At the r²SCAN molecular dynamics level, the recoil ejection of HfCl from the surface of rearranged form of bare monoclinic HfO2(001), then modified (added HCl: 0.9 per nm²) (kick along the outward normal to the group HfCl as a whole with ligands that it shared with its neighbours, which has 5 Hf-O and 1 Cl-Hf bonds to the surface and whose Hf lies 1.97 Å below the highest atom, 1.06 nm² cell at 0 K, one trajectory after a recoil of 18.75 eV, the departing fragment being the kicked atoms with any ligands that hung on them, less any that have broken away) shows a local magnetic moment of the ejected fragment (atomic spheres) at 112.3 fs of 0.00 μ_B, a local magnetic moment of the ejected fragment (atomic spheres) at 137.8 fs of 0.00 μ_B, a local magnetic moment of the ejected fragment (atomic spheres) at 166.3 fs of 0.00 μ_B, a local magnetic moment of the ejected fragment (atomic spheres) at 200.8 fs of 0.00 μ_B and a local magnetic moment of the ejected fragment (atomic spheres) at 239.8 fs of 0.00 μ_B.